[r²SCAN with HSE06 band edges] Pt3Sn in contact with InGaP2 (001) (remark: this method failed its lab check): n-type barrier height = 0.82 eV, p-type barrier height = 0.92 eV
[r²SCAN+rVV10] I-42d silver indium selenide (110) covered by I-42d cadmium germanium arsenide (110): work of separation = 1.12 J m⁻², minimum distance across the interface = 2.44 Å, potential energy step across the interfacial dipole layer = -0.24 eV